At the LC-ωPBE-D3(BJ)/SMD//B3LYP-D4 level, the aqueous cleavage of the In-N bond of InF2(H2O)-NHIn(OH)2(H2O) (a cluster model of InN) by F⁻ (3 further explicit waters, etchant at 1 mol/L, a path on which the metal first binds the new group) (remark: this method missed its lab check; the metal has fewer neighbors than in many solids, so may react far more easily than its film; the metal may hold too few waters; ωB97M-V's barriers on metals are below measured ones; forms with a further bridge, which can be much lower, were left out) shows a ΔG‡(25 °C, largest rise from reactants or any earlier minimum) of 79.6 kJ/mol and a log10 of the pseudo-first-order Eyring rate constant per bond in s⁻¹ at 25 °C and 1 mol/L etchant of -1.1.
At the ωB97M-V/C-PCM//B3LYP-D4 level, silicon–oxygen bond rupture by the combined action of HF and H₃PO₄ in water for the Si(CH₃)₂(OH)–OSi(OH)₃ cluster representing a low-k organosilicate (3 additional explicit water molecules, 1 M preassociated etchant, alternative associative pathway, not the lowest path found) (remark: this method missed its lab check) shows a ΔG‡(25 °C, largest rise from reactants or any earlier minimum) of 92.9 kJ/mol.
According to DLPNO-CCSD(T)/CBS//B3LYP-D4 plus ωB97M-V/SMD solvation, the breaking of the Ge-Si bond in a cluster model of SiGe, GeH₂(SiH₃)-SiH₃, on reaction with HF in the aqueous phase (direct reaction in 1 M etchant without forming an adduct, 2 extra explicit solvent waters) (remark: this method missed its lab check; ωB97M-V's barriers for Ge and SiGe are far above those from measured etch rates) has a ΔG‡(25 °C, largest rise from reactants or any earlier minimum) of 212.5 kJ/mol and a log10 of the pseudo-first-order Eyring rate constant per bond in s⁻¹ at 25 °C and 1 mol/L etchant of -24.4.
According to PBE0-D3(BJ)/SMD//B3LYP-D4, aqueous Si-O hydrolysis of low-k OSG (cluster model Si(CH₃)₃-OH) (direct pathway with no adduct intermediate, in pure water, 3 extra water molecules treated explicitly) (remark: this method missed its lab check) has a ΔG‡(25 °C, largest rise from reactants or any earlier minimum) of 153.4 kJ/mol and a log10(k_Eyring/s⁻¹) per bond at 25 °C in pure water of -14.1.
According to ωB97M-V/SMD//B3LYP-D4, cleavage of the SiH(OH)-Si back bond (the Si-Si bond) by water with H₃PO₄ as helper on an edge of a ten-atom Si cluster capped with H, representing a Si(100) face, in aqueous solution (extra explicit waters: 3, etchant: 1 M, mechanism: direct (no adduct), path: alternative to the lowest found) (remark: this method missed its lab check) has a ΔG‡(25 °C, largest rise from reactants or any earlier minimum) of 98.4 kJ/mol.
According to ωB97M-V/SMD//B3LYP-D4, the aqueous cleavage of the W-O bond of WO2(OH)-OWO2OH (a cluster model of WO3) by H2O2 (keeping its O-O bond) (3 further explicit waters, etchant at 1 mol/L, an alternative to the lowest path found, a path on which the metal first binds the new group) (remark: this method missed its lab check; the metal has fewer neighbors than in many solids, so may react far more easily than its film; the metal may hold too few waters; ωB97M-V's barriers on metals are below measured ones; forms with a further bridge, which can be much lower, were left out) has a ΔG‡(25 °C, largest rise from reactants or any earlier minimum) of 66.3 kJ/mol.
According to r2SCAN-D4/SMD//B3LYP-D4, the Si(NH₂)₃-NH₂ + H₃O⁺ acid hydrolysis reaction in water (Si–N cleavage, silicon nitride cluster model) (2 additional explicit water molecules, 1 M etchant, associative mechanism) (remark: this method missed its lab check; ωB97M-V's Si-N barriers are far below those from measured etch rates) has a ΔG‡(25 °C, largest rise from reactants or any earlier minimum) of 37.9 kJ/mol and a log10 of the pseudo-first-order Eyring rate constant per bond in s⁻¹ at 25 °C and 1 mol/L etchant of 6.2.
According to PBE0-D3(BJ)/SMD//B3LYP-D4, hydrolytic cleavage of the molybdenum–oxygen bond of the MoO₃ model compound MoO₂(OH)-OMoO₂OH by H2O in an aqueous medium (microsolvated by 4 additional waters, hydrolysis in pure water) (remark: this method missed its lab check; the metal has fewer neighbors than in many solids, so may react far more easily than its film; the metal may hold too few waters; ωB97M-V's barriers on metals are below measured ones; forms with a further bridge, which can be much lower, were left out) has a ΔG‡(25 °C, largest rise from reactants or any earlier minimum) of 18.9 kJ/mol and a log10(k_Eyring/s⁻¹) per bond at 25 °C in pure water of 9.5.
According to LC-ωPBE-D3(BJ)/SMD//B3LYP-D4, the GeH(OH)₂-SiH₃ + H₂SO₅ reaction in water (Ge–Si bond oxidation, cluster model of SiGe) (alternative pathway (not the lowest found), stepwise oxidation, +3 explicit H2O, 1 M etchant preassociated) (remark: this method missed its lab check; ωB97M-V's barriers for Ge and SiGe are far above those from measured etch rates) has a ΔG‡(25 °C, largest rise from reactants or any earlier minimum) of 92.5 kJ/mol.
According to r2SCAN-D4/SMD//B3LYP-D4, the F⁻-containing aqueous H₂O₂ oxidation of the Si-C bond of Si(OH)₂F-CH₃ (cluster model of a low-k dielectric organosilicate) (3 more explicit waters, c(etchant) = 1 mol/L, etchant preassembled, oxidation in multiple steps) (remark: this method missed its lab check) has a ΔG‡(25 °C, largest rise from reactants or any earlier minimum) of 92.8 kJ/mol and a decadic logarithm of the Eyring–Polanyi rate per bond in s⁻¹ at 25 °C with the pre-formed etchant complex at 1 mol dm⁻³ of -3.5.
At the PBE0-D3(BJ)/SMD//B3LYP-D4 level, the aqueous cleavage of the Si-O bond of Si(OH)2-O in the ring Si(OH)2O(SiH2O)4 (a cluster model of SiO2) by HO2⁻ (keeping its O-O bond) (3 additional explicit water molecules, 1 M etchant, associative mechanism) (remark: this method missed its lab check) shows a ΔG‡(25 °C, largest rise from reactants or any earlier minimum) of 60.0 kJ/mol and a log10 of the pseudo-first-order Eyring rate constant per bond in s⁻¹ at 25 °C and 1 mol/L etchant of 2.3.
According to ωB97M-V/C-PCM//B3LYP-D4, the wet-etch step in which H₂O₂, its O-O bond intact, cleaves the Ge-O bond of Ge(OH)₃-OH in water (3 additional explicit water molecules, 1 M etchant, associative mechanism) (remark: this method missed its lab check) has a ΔG‡(25 °C, largest rise from reactants or any earlier minimum) of 51.8 kJ/mol and a log10 of the pseudo-first-order Eyring rate constant per bond in s⁻¹ at 25 °C and 1 mol/L etchant of 3.7.
According to r2SCAN-D4/SMD//B3LYP-D4, the breaking of the Sn-O bond in a cluster model of SnO₂, Sn(OH)₂F-OSn(OH)₃, on reaction with HCl in the aqueous phase (3 extra explicit H2O, [preassociated etchant] = 1 M, via initial coordination of the entering group to the metal) (remark: this method missed its lab check; the metal has fewer neighbors than in many solids, so may react far more easily than its film; the metal may hold too few waters; ωB97M-V's barriers on metals are below measured ones; forms with a further bridge, which can be much lower, were left out) has a ΔG‡(25 °C, largest rise from reactants or any earlier minimum) of 48.4 kJ/mol and a decadic logarithm of the Eyring–Polanyi rate per bond in s⁻¹ at 25 °C with the pre-formed etchant complex at 1 mol dm⁻³ of 4.3.
According to ωB97M-V/SMD//B3LYP-D4, the breaking of the Si-N bond by F⁻(aq) in silicon nitride modeled as the cluster Si(NH₂)₃-NH₂ (2 additional explicit water molecules, 1 M etchant, associative mechanism) (remark: this method missed its lab check; ωB97M-V's Si-N barriers are far below those from measured etch rates) has a ΔG‡(25 °C, largest rise from reactants or any earlier minimum) of 65.4 kJ/mol, a log10 of the pseudo-first-order Eyring rate constant per bond in s⁻¹ at 25 °C and 1 mol/L etchant of 1.3 and a log_10 of the per-bond second-order Eyring rate constant (M⁻¹ s⁻¹) at 25 °C in the dilute limit of 1.3.
At the PBE0-D3(BJ)/SMD//B3LYP-D4 level, Si-H bond oxidation by H₂O₂ in aqueous solution (Si cluster model SiH(SiH₃)₂-H) (microsolvated by 4 additional waters, etchant at 1 mol L⁻¹, alternative to the lowest-energy path found, oxidation in a single step) (remark: this method missed its lab check) shows a ΔG‡(25 °C, largest rise from reactants or any earlier minimum) of 142.0 kJ/mol.
According to ωB97M-V/SMD//B3LYP-D4, OH⁻-induced splitting of Si(OSiH₃)F₂-OSiH₃ (SiO₂ model cluster) at its Si–O bond under aqueous conditions (4 additional explicit water molecules, 1 M etchant, associative mechanism) (remark: this method missed its lab check) has a ΔG‡(25 °C, largest rise from reactants or any earlier minimum) of 67.5 kJ/mol and a log10 of the pseudo-first-order Eyring rate constant per bond in s⁻¹ at 25 °C and 1 mol/L etchant of 1.0.